DFT results

## Gd-substituted polar orthorhombic Hf$_{0.25}$Zr$_{0.75}$O$_2$ with Gd on 6.25% of cation sites and 1.56% of the O sites vacant to compensate it, stress-free, one quasi-random Zr23Hf7Gd2O63 cell, uniform polarization reversal with oxygen crossing the cation planes, through Pbcm
r2SCAN+rVV10 results
mean travel of the anions relative to the cations: 0.706 Å
effective charge of an anion over its travel: -2.02 e

## polar orthorhombic (Pca21) HfO2 with Mg on 6.25% of the cation sites and Ta on 12.5% of the cation sites, stress-free, one quasi-random Hf26Ta4Mg2O64 cell, uniform polarization reversal with oxygen crossing the cation planes, through Pbcm
r2SCAN+rVV10 results
mean travel of the anions relative to the cations: 0.704 Å
effective charge of an anion over its travel: -2.03 e

## polar Pca2₁ Hf$_{0.5}$Zr$_{0.5}$O$_2$ with cation-site fractions of 6.25% Mg and 6.25% W, stress-free, one quasi-random Hf14Zr14Mg2W2O64 cell, uniform polarization reversal through the tetragonal structure
r2SCAN+rVV10 results
remark: the tetragonal structure is distorted
mean travel of the anions relative to the cations: 0.554 Å
effective charge of an anion over its travel: -1.98 e

## wurtzite GaN with Zn on 8.33% of the cation sites and Ti on 8.33% of the cation sites, (0001) film at -2% biaxial strain, one quasi-random Ga40Zn4Ti4N48 cell, uniform polarization reversal through the layered hexagonal structure
r2SCAN+rVV10 results
mean travel of the anions relative to the cations: 1.336 Å
effective charge of an anion over its travel: -2.92 e

## Ca-Zr co-doped wurtzite AlN with 16.7% Ca and 16.7% Zr on the cation sites, (0001) film at -2% biaxial strain, one quasi-random Al32Ca8Zr8N48 cell, uniform polarization reversal through the layered hexagonal structure
r2SCAN+rVV10 results
mean travel of the anions relative to the cations: 1.236 Å
effective charge of an anion over its travel: -2.96 e